First-principles data

In3Al2P2N2As (space group Pm), +2% uniaxial strain along [001] by SG4 -> energy relative to the unstrained cell 2.885 meV/atom, uniaxial stress, positive in tension 2.410 GPa
tetragonal BaTiO3 (space group P4mm), +3.6% shear strain between [100] and [001] by rigid-ion Morse (force field) (remark: doubtful) -> energy relative to the unstrained cell 6.783 meV/atom, shear stress 4.713 GPa
Ta3MoN2 (space group #156), -3% biaxial strain in the (0001) plane by PET-MAD-S 1.6 (machine-learned potential) -> energy relative to the unstrained cell 25.40 meV/atom, mean in-plane stress, positive in tension -10.45 GPa
ζ′-Au5Sn, +4.5% shear strain between [0001] and [1-100] by r²SCAN (remark: doubtful) -> energy relative to the unstrained cell 3.386 meV/atom
indium nitride, +1.12% shear strain between [1-100] and [11-20] by GFN1-xTB (tight binding) -> energy relative to the unstrained cell 0.210 meV/atom, shear stress 0.342 GPa
Li2ZnTi3O8 (space group #198), +0.8% biaxial strain in the (001) plane by rigid-ion Morse (force field) (remark: doubtful: the cell isn't fully relaxed) -> energy relative to the unstrained cell 0.764 meV/atom, mean in-plane stress, positive in tension 1.368 GPa
FeSeO (space group P21/c), +2.4% biaxial strain in the (100) plane, other dimensions held by r²SCAN -> energy relative to the unstrained cell 16.24 meV/atom, mean in-plane stress, positive in tension 8.684 GPa
BaSrAl4S8 (space group #21), +1% biaxial strain in the (100) plane by PET-MAD-S 1.6 (machine-learned potential) -> energy relative to the unstrained cell 1.122 meV/atom, mean in-plane stress, positive in tension 0.719 GPa
Sr3V2O8 (space group C2), -0.8% biaxial strain in the (001) plane by PET-OMAD-S+D3(BJ) (machine-learned potential) -> energy relative to the unstrained cell 0.792 meV/atom, mean in-plane stress, positive in tension -1.192 GPa
In3Al2N2P3 (space group #160), -3% biaxial strain in the (0001) plane, other dimensions held by r²SCAN -> energy relative to the unstrained cell 26.89 meV/atom, mean in-plane stress, positive in tension -7.776 GPa
Zr5NiZn4 (space group P4/mmm), +1.6% biaxial strain in the (001) plane by MACE-MPA-0 (machine-learned potential) -> energy relative to the unstrained cell 2.894 meV/atom, mean in-plane stress, positive in tension 1.607 GPa
Ti5In4Ga (space group #123), +3% uniaxial strain along [110], other dimensions held by PBEsol (remark: doubtful) -> energy relative to the unstrained cell 7.791 meV/atom